Calculated properties

Q: What does r2SCAN+rVV10 give for an m-HfO2 (110) slab in vacuum (P21/c, 10 cation layers) (before adsorption) (remark: not checked against measurements; the k-mesh can miss a band edge)?
A: The bulk-referenced electron affinity (average of the two surfaces) is 1.65 eV.

Q: What does rev-vdW-DF2 give for SiClN(C(CH3)(NCH3))(CH3) adsorbed on Ru/Si-terminated CsCl-type RuSi(110)?
A: The d(Si–Cl) in the adsorbate is 2.13 Å.

Q: What does transition-state theory on optB88-vdW//r2SCAN+rVV10 give for the reaction [C6H17N2Si]* + Ti(NMe2)4 → NMe2* + [C6H17N2Si]Ti(NMe2)3* (Ti(NMe2)4 = tetrakis(dimethylamido)titanium) at a full inhibitor layer of bis(dimethylamino)dimethylsilane (bound by SiMe2(NMe2)2 → SiC6H17N2* + ½ H2; 1.9 per nm²), less one molecule per cell, on bare Ru(0001) (1.57 nm² cell, gas at 10 Pa) (remark: not checked against measurements; from a constrained structure, not a true saddle; with estimated vibrations)?
A: The log10 of the rate constant from the adsorbed state in s⁻¹ at 250 °C is -16.6.

Q: What does r2SCAN meta-GGA give for Ca and Ti co-doped wurtzite AlN (16.7% and 16.7% of cation sites, respectively) ((0001) film, biaxial strain ε = +2%, one Al32Ca8Ti8N48 quasirandom cell, no domain walls) (remark: not checked against measurements)?
A: The elastic constant C11 is 266 GPa, the elastic constant C12 is 114 GPa, the elastic constant C13 is 106 GPa, the elastic constant C33 is 206 GPa and the elastic constant C44 is 95 GPa.

Q: What does LC-ωPBE-D3(BJ)/SMD//B3LYP-D4 with no outer waters give for the aqueous-phase ligand exchange between [TaO(OH)3(H2O)2] and C6H6O yielding [Ta(C6H5O)(OH)4(H2O)] + H2O (ligand, in any protonation state: phenolate) (remark: not checked against measurements, and ωB97M-V/SMD's mean absolute error on binding constants is 8.1 log units)?
A: The log K value for the reaction at 25 °C is 3.0.

Q: What does r2SCAN+rVV10 give for a single Rh adatom on one layer of pseudomorphic Cu on Rh(111) (remark: not checked against measurements; the slab's magnetism may be an artefact; the added element's arrangement is assumed)?
A: The E_d (hopping, easiest direction) is 0.064 eV and the exchange-mechanism migration barrier of the adatom at the surface is 0.177 eV.

Task: estimate the r2SCAN on PBEsol geometries result for antisite mixing between the sublattices of TiSi2 (Fddd, orthorhombic) (S_LRO = 0.51, versus 1 for the ordered crystal and 0 for random site occupancy) (remark: the lattice partly rebuilt itself on relaxing; a cell changed shape, which a film might not allow; not fully relaxed).
Answer: electronic density of states at the Fermi energy, N(E_F) 0.47 states/(eV atom) and energy per atom relative to the perfect crystal 0.310 eV/atom

Task: estimate the HSE06 ΔSCF on r2SCAN geometries result for an O atom (of a hydroxyl; neighbours Zn at 1.93 Å (which has 4 O), Zn at 2.02 Å (5 O), Zn at 2.38 Å (5 O); H at 0.971 Å; 0.97 Å from the defect) at interstitial H (charge -1; as a hydroxyl; nearest metals Zn at 2.4 Å, Zn at 2.4 Å, Ga at 2.5 Å, Zn at 2.6 Å and Ga at 2.8 Å) in amorphous In-Ga-Zn-O (In:Ga:Zn = 4:2:3) (remark: a learned potential made the glass; it may ionize in a larger cell; metals trap two of the electrons, and in HSE06 such forms are almost never as stable as charge +1; without the cell's charged background, about 0.2 eV higher per unit of positive charge).
Answer: O 1s BE shift vs. mean O BE of the defect-free film 0.99 eV

Task: estimate the PBE0-D3(BJ)//ωB97X-D3(BJ) result for the gas-phase dissociation SnH(NMe2) → Sn(NMe2) + H (remark: not checked against measurements).
Answer: bond dissociation energy (BDE) at 0 K 2.61 eV

Task: estimate the rev-vdW-DF2 result for C_Ta in TaSi2(10-12) (Si-terminated, site depth 0.8 Å) (C moves off-site on relaxation) (remark: this method missed its lab check on pure metals; metastable, as a structure with a displaced host atom lies over 1 eV lower).
Answer: substitution energy E_subst with CH4 gas minus 2 H2 as the C source and solid Ta as the Ta sink 5.01 eV

Task: estimate the r2SCAN on r2SCAN+rVV10 geometries result for an O atom (bonded to C and Si, and to Mo of the surface) of intact adsorbed SiMe3(OMe) on bare Mo(110) (coverage 0.89 per nm²).
Answer: initial-state Bader charge of O (no core hole) -1.39 e, Q_Bader of O (final state, incl. core-hole charge) -0.84 e and Bader electrons gained by the adsorbate upon core-hole creation (overestimates the charge transfer) 0.37

Task: estimate the r2SCAN meta-GGA result for an interstitial O atom (O_i) in Ni3Si (Pm-3m, cubic) (P_H2O = P_H2 = 1 bar, solid solution only, compounds not considered) (remark: not checked against measurements).
Answer: log₁₀ c_eq (dissolved O atoms per host atom, T = 100 °C) -46.9, log₁₀ c_eq (dissolved O atoms per host atom, T = 400 °C) -27.0 and log₁₀ c_eq (dissolved O atoms per host atom, T = 800 °C) -17.6

Q: What does rev-vdW-DF2 give for the reaction WCl5* + SiI3* → WCl4* + SiClI3* on the Si-terminated tetragonal WSi2(112) surface (remark: a much lower path may exist; a reactant or product has no intact minimum; further bonds break past the saddle)?
A: The breaking W-Cl bond distance at the TS is 2.66 Å, the Cl···Si distance in the TS geometry (bond making) is 3.08 Å, the imaginary frequency of the transition state (magnitude, rigid slab) is 69 cm-1, the Bader charge on the adsorbate in the transition state (net) is -2.37 e and the ZPE difference between transition state and initial state is -0.02 eV.

Task: estimate the ωB97M-V/SMD//B3LYP-D4 with 12 explicit outer waters plus a DLPNO-CCSD(T) correction found without them result for GeCl3(OH)(aq) + H2O = GeCl3(OH)2⁻ + H⁺ (remark: the same calculation in ωB97M-V/SMD missed its lab check; the method's mean absolute error on like measurements is 1.9 log units; a structure keeps a stray imaginary mode).
Answer: pK_a at 25 °C -0.1

Q: What does transition-state theory on optB88-vdW//r2SCAN+rVV10 give for the reaction O-H* + MoO2Cl2 → O-MoO2Cl* + HCl at a full inhibitor layer of hexafluoroacetylacetone (enol) (bound by Hhfac + OH* → C5HO2F6* + H2O; 2.7 per nm²) on amorphous Al2O3 with 7.2 OH/nm² (in-plane cell area 1.11 nm², pressure of the gas 10 Pa) (remark: not checked against measurements; one patch of a glass that a learned potential made; the slab has a lower form; with estimated vibrations)?
A: The Arrhenius activation energy referenced to the adsorbed state at 400 °C is 1.36 eV, the log10 of the rate constant from the adsorbed state in s⁻¹ at 400 °C is 1.4, the log k_b (base 10, backward reaction, s⁻¹) at 400 °C is 7.9 and the lg of the reactive collision probability at the surface at 400 °C is -11.8.

Task: estimate the HSE06 on r2SCAN geometries result for an O atom (bonded to 3 In and 1 Zn; 3.85 Å from the defect) at an O vacancy holding one H (charge -1; as H on metal; the missing O was bonded to 4 In; nearest metals In at 1.7 Å, In at 1.9 Å, In at 2.2 Å, In at 3.1 Å and In at 3.7 Å) in amorphous In-Ga-Zn-O (In:Ga:Zn = 10:1:1) (remark: such values missed their lab check; a learned potential made the glass; it may ionize in a larger cell; metals trap two of the electrons, and in HSE06 such forms are almost never as stable as charge +1).
Answer: oxygen-17 quadrupolar coupling C_Q -3.05 MHz

Task: estimate the DFT-LDA result for the polar Pca2₁ phase of Hf0.5Zr0.5O2 with 12.5 cat.% Yb and compensating vacancies on 3.12% of O sites (no applied stress, random alloy modelled by one Hf14Zr14Yb4O62 SQS, single-domain, axis convention: 1 the longest axis, 3 parallel to P on the fluorite-referenced branch) (remark: not checked against measurements; functionals disagree widely).
Answer: d33 -1.8 pm/V and thin-film piezoelectric coefficient d33,f along c, substrate-clamped -1.65 pm/V

Q: What does scalar-relativistic ωB97M-V give for an isolated pair of neutral Cs and Os atoms (lowest electronic state found, head-on collision, by centre-of-mass energy) (remark: not checked against measurements)?
A: The r_min at 300 eV is 1.022 Å, the r_min at 1000 eV is 0.766 Å and the r_min at 3000 eV is 0.564 Å.

Q: What does transition-state theory on PBE0-D3(BJ) with Lindemann falloff give for the gas-phase reaction Al(Me-amd)(CH3)2 → Al(CH3)3 + CH3NCNCH3 (Me-amd: N,N'-dimethylacetamidinate) (remark: the same calculation in ωB97M-V missed its lab check on main-group rates; the saddle lies below the separated products; a bond opens before this saddle, over an unknown barrier)?
A: The log10 of the upper-bound first-order rate constant (s⁻¹) at 300 °C under 100 Pa of N2 is -8.9.

Q: What does transition-state theory on rev-vdW-DF2//r2SCAN+rVV10 (no better than guessing on published processes) give for the initial uptake of MoO2Br2 after the inhibitor butanethiol (100 Pa; a full layer wherever it stays) on bare TiN(100) against amorphous SiO2 terminated by 4.1 OH per nm² (precursor pressure of 10 Pa) (remark: this method missed its lab check on sticking probabilities; first steps on ideal surfaces, not a film's selectivity; one patch of a glass that a learned potential made; the limits are for a further step that takes 1 s or no time; the slab has a lower form; this approach missed its lab check on selectivity; uptake on TiN(100) is rough)?
A: The lower-bound estimate of the decadic logarithm of the uptake-rate ratio of TiN(100) to SiO2 at 250 °C is -14.9, the lower-bound estimate of the decadic logarithm of the uptake-rate ratio of TiN(100) to SiO2 at 400 °C is -11.5, the lower-bound estimate of the decadic logarithm of the uptake-rate ratio of TiN(100) to SiO2 at 550 °C is -10.4, the upper limit of the base-10 logarithm of the uptake rate on TiN(100) relative to SiO2 at 250 °C is -11.8, the upper limit of the base-10 logarithm of the uptake rate on TiN(100) relative to SiO2 at 400 °C is -9.1 and the upper limit of the base-10 logarithm of the uptake rate on TiN(100) relative to SiO2 at 550 °C is -7.3.

Task: estimate the RPBE//r2SCAN+rVV10 result for the reaction O-H* + NbCl5 → O-NbCl4* + HCl (first ligand exchange) on α-cristobalite SiO2(101) with a single-silanol surface concentration of 4.9 × 10¹⁴ cm⁻² (1.63 nm² surface cell) (remark: not checked against measurements).
Answer: binding energy of the reactant to the surface (negative if bound) 0.25 eV, overall reaction energy ΔE (isolated reactants → isolated products) 0.06 eV, reaction energy at the best site found, after byproduct desorption and relative to the separated reactants 0.43 eV, E(adsorbed products before desorption) − E(separated reactants) 0.37 eV and ΔE_des (gaseous product) -0.31 eV

Q: What does binary-encounter-Bethe (BEB) theory on Hartree-Fock orbitals with an ωB97M-V threshold give for gaseous SnHBr (name: bromohydridotin) (remark: not checked against measurements)?
A: The total ionisation cross section σ_ion for 10 eV electrons is 0.223 Å², the total ionisation cross section σ_ion for 12 eV electrons is 0.985 Å², the total ionisation cross section σ_ion for 15 eV electrons is 2.80 Å², the total ionisation cross section σ_ion for 20 eV electrons is 5.21 Å², the total ionisation cross section σ_ion for 30 eV electrons is 7.79 Å² and the total ionisation cross section σ_ion for 50 eV electrons is 9.12 Å².

Q: What does PBE0-D3(BJ)//ωB97X-D3(BJ) give for gaseous GeH2 (name: germylene) (remark: not checked against measurements)?
A: The adiabatic ionization energy (AIE) with the cation as a loose complex of fragments is 8.80 eV, the electron affinity at the fixed neutral geometry is 1.12 eV, the adiabatic electron affinity is 1.16 eV and the vertical photodetachment energy of the anion is 1.14 eV.

Task: estimate the ωB97M-V/SMD//B3LYP-D4 result for the aqueous cleavage of the Zr-O bond of Zr(OH)3-OSi(OH)3 (a cluster model of a silicate of Zr) by H3PO4 (3 further explicit waters, etchant at 1 mol/L, a path on which the metal first binds the new group) (remark: this method missed its lab check; in ωB97M-V/SMD it lies below a neighboring minimum, so is no barrier from that side; includes the metal's uptake of water; the metal may hold too few waters; forms with a further bridge, which can be much lower, were left out).
Answer: ΔG(TS2, 2 H transfers) vs. separated reactants at 25 °C -47.5 kJ/mol

Q: What does ωB97M-V//r2SCAN+rVV10 give for tetrakis(dimethylamido)zirconium adsorbed on a full inhibitor layer of acetic acid (bound by AcOH + OH* → C2H3O2* + H2O; 4.5 per nm²), less one molecule per cell, on hydroxylated m-ZrO2(-111) with 4.5 bridging OH/nm² (1.33 nm² surface unit cell) (remark: not checked against measurements)?
A: The energy change on adsorption of the intact molecule (negative if bound) is -1.22 eV.

Task: estimate the optB88-vdW//r2SCAN+rVV10 result for the reaction acetone → C3H5O* + H* (by C-H scission, with the H going to the surface's N) on bare TiN(100) (1.16 nm² cell) (remark: r2SCAN+rVV10 missed its lab check on barriers; its electronic state is in doubt).
Answer: barrier height measured from the adsorbed state 1.10 eV and E_TS relative to the separated reactants -0.05 eV

Q: What does scalar-relativistic Hartree-Fock give for an isolated pair of neutral In and Pb atoms (lowest electronic state found, head-on collision, by centre-of-mass energy) (remark: not checked against measurements; lacks spin-orbit coupling, which matters here)?
A: The r_min at 1 eV is 2.282 Å, the r_min at 3 eV is 2.126 Å, the r_min at 10 eV is 1.863 Å, the r_min at 30 eV is 1.586 Å and the r_min at 100 eV is 1.295 Å.

Task: estimate the r2SCAN meta-GGA result for W-site Ru in amorphous Ni55W45 (sample mean, one value per site) (remark: not checked against measurements; a learned potential made the glass; only 1 site gave a value; sites were chosen for an easy hop of the host's atom).
Answer: binding energy with an adjacent tungsten vacancy, positive when binding is favorable 0.06 eV and migration barrier into a neighboring W vacancy 0.80 eV

Task: estimate the ωB97X-D3(BJ) result for gaseous CrBr2⁺ (quartet, cation of: chromium dibromide).
Answer: ω_1 (harmonic, 3 modes in ascending order) 61 cm-1, ω_2 (harmonic, 3 modes in ascending order) 324 cm-1 and ω_3 (harmonic, 3 modes in ascending order) 450 cm-1

Task: estimate the harmonic transition-state theory on optB88-vdW//rev-vdW-DF2 result for the reaction Ni(CH3CH(CH2)CH3)(tmeda)Cl* → Ni(CH3C(CH2)CH3)(tmeda)Cl* + H* on Al/Ni-terminated NiAl(110) (tmeda: tetramethylethylenediamine) (remark: the same calculation in rev-vdW-DF2 missed its lab check on barriers).
Answer: log10 of the forward rate coefficient in s⁻¹ at 200 °C 1.2, log10 of the forward rate coefficient in s⁻¹ at 300 °C 3.3, log10 of the forward rate coefficient in s⁻¹ at 400 °C 4.9 and log10 of the reverse rate constant in s⁻¹ at 300 °C, per site at unit coverages 3.6

Q: What does CCSD(T)//PBE0-D3(BJ) give for the gas-phase reaction RhCl(PF3)2 + NH3 → Rh(NH2)(PF3)2 + HCl (remark: not checked against measurements)?
A: The ΔrH(298 K) is 78.2 kJ/mol.

Q: What does GGA-PBEsol give for As at a substitutional site (As_Ge) in α-Ge (net charge +1 e)?
A: The As-Ge bond length (4 nearest Ge atoms) is 2.51 Å.